Calculated properties

* gamma-MnP$_{4}$, $\mathrm{Se_{P}}$, 4a (0.2, 0.25, 0.44): r²SCAN with HSE06 band edges (remark: further charges may be stable) zero-phonon line for hole capture in charge state 0 1.15 eV, reorganization energy for hole capture by the q = 0 defect 0.27 eV, mean energy of the phonons coupled to hole capture by a centre of charge 0 39 meV, lower limit of the Huang-Rhys parameter for hole capture at q = 0 6.9, classical hole capture barrier (q = 0) 0.73 eV, emission peak energy for radiative hole capture in charge state 0 0.89 eV
* Ba$_{3}$S$_{4}$I$_{2}$ (C2/c), self-localized electron: r²SCAN+rVV10 polaron binding energy 1.12 eV, energy level below the conduction band minimum 2.29 eV, lattice distortion energy 1.17 eV
* Ba$_{2}$ZnSi$_{2}$O$_{7}$ (C2/c), $\mathrm{Li_{Zn}}$, defect formation energy minimized over growth conditions: r²SCAN with HSE06 band edges (remark: further charges may be stable) formation energy (charge 0, Fermi level at VBM) 1.37 eV, formation energy (charge -1, Fermi level at VBM) 2.90 eV
* copper niobium oxide (CuNbO$_{3}$) (C2/m), $\mathrm{Ti_{Nb}}$, Wyckoff site 4h, x = 0, y = 0.2, z = 0.5: r²SCAN with HSE06 band edges (remark: further charges may be stable) (0/-) acceptor level below the conduction band 1.74 eV
* barium zirconium nitride (BaZrN$_{2}$) (P4/nmm), $\mathrm{Zr_{i}}$: hybrid DFT (HSE06) (remark: further charges may be stable) (+/0) donor level above the valence band 2.07 eV, (+/0) donor level below the conduction band 0.00 eV
* Zr2Zn (I4/mmm), (001) surface, ending in Zr over Zn: DFT (r2SCAN) direction-averaged surface stress (tensile positive) 2.4 N/m
* zinc-blende InP, $\mathrm{Al_{i}}$ diffusion, q=+1: DFT (r2SCAN) 3D migration barrier 0.88 eV
* chalcopyrite LiAlTe$_{2}$, $\mathrm{V_{Te}}$: hybrid DFT (HSE06) (remark: further charges may be stable) (2+/0) transition level above the valence band 0.95 eV, (2+/0) transition level below the conduction band 2.13 eV, (0/2-) transition level above the valence band 2.65 eV, (0/2-) transition level below the conduction band 0.43 eV